First-principles data

According to DFT (PBE), C49 titanium disilicide (0 0 1) (Cmcm) (d_slab = 7.2 Å) has a mean distance to the nearest neighbour of 2.466 Å, a distance between the film's outermost nuclei of 5.575 Å and a shortest distance between two atoms of 2.375 Å.

At the DFT (PBE) level, HfNbMo2Co4Si4 (Pm) (remark: doubtful: the average over energy may be far from the value at the Fermi level itself, and can even change the other way) shows a density of states within about 0.4 eV of the Fermi level of 0.641 states/eV per atom.

According to DFT (PBEsol), the (001) surface of Ti2Cu (I4/mmm) (5.3 Å film) has a density of states within about 0.2 eV of the Fermi level of 2.597 states/eV per atom.

At the DFT (PBEsol) level, AuBi2 (1 1 1) (Fm-3m) (d_slab = 16.4 Å) (remark: doubtful) shows a density of states within about 0.2 eV of the Fermi level of 0.477 states/eV per atom.

At the DFT (PBE) level, 3C-silicon carbide (1 1 0) (H-terminated 7.7 Å slab) shows an ionization energy of 5.12 eV.

At the TPSS level, a neutral Hf monovacancy in HfTiVN3 (P3m1) (24-atom cell, μi = μi(pure element)) (remark: doubtful: it includes the strain energy of another functional's geometry) shows a defect formation energy of 2.36 eV.

According to LAK, TiGe2O6 (C2) has a mean electron mass of 1.17 m_e.

At the WC level, GaAlP2 (Pmc21) shows an energy of formation of -0.49 eV/atom.